Simulation summary

## Mg2SSe (#115), biaxial ε∥ = +1%, (100) plane
M05 results
calculated band-gap energy: 5.19 eV

## TlMgRhI6 (P312)
DFT-r2SCAN results
remark: without LO-TO splitting
top zone-centre optical mode: 213 1/cm

## Rb2SeCl4IBr (I4mm)
DFT-PBEsol results
E_form: -1.13 eV atom⁻¹

## CaCdCu4O6 (Pmm2), -1.5% biaxial strain in the (100) plane
r2SCAN+SOC results
density of states N(E) averaged over approximately EF ± 0.4 eV: 0.283 states/eV per atom
strain-induced change in total energy: 1.915 meV/atom
mean in-plane stress σ∥ (positive = tensile): -1.734 GPa

## Mg4VSbAs6 (Cm)
DFT-r2SCAN results
frequency of the lowest Γ-point optical mode (negative values denote imaginary frequencies): 45.43 1/cm

## In5AlP4As2 (#156), biaxial ε∥ = +2.4%, (0001) plane
DFT-HSE06 results
unit cell dimension a: 4.264 Å
unit-cell parameter c: 20.27 Å
calculated density: 4.552 g/cc
average nearest-neighbor distance ⟨dNN⟩: 2.545 Å
minimum first-shell distance around As: 2.567 Å
longest As–X distance (X = first-shell neighbor): 2.660 Å

## Ru2AuAl3 (#65)
DFT-HSE06 results
frequency of the lowest Γ-point optical mode (negative values denote imaginary frequencies): 108.9 1/cm

## Ti3RuCN3 (#99)
DFT-PBEsol results
frequency of the lowest Γ-point optical mode (negative values denote imaginary frequencies): -80.33 1/cm

## BaSrCaTeO6 (#8)
DFT-PBEsol results
mean distance between the calcium site and the 6 closest atoms: 2.264 Å

## V5Si (Cmmm)
DFT (LDA) results
density of states N(E) averaged over approximately EF ± 0.2 eV: 1.006 states/eV per atom

## Ga4Ge4Te3S (#6)
rVV10 results
volume per atom: 27.8 Å³ per atom

## Be2Nb (#191)
DFT-HSE06 results
remark: without LO-TO splitting
top zone-centre optical mode: 716 1/cm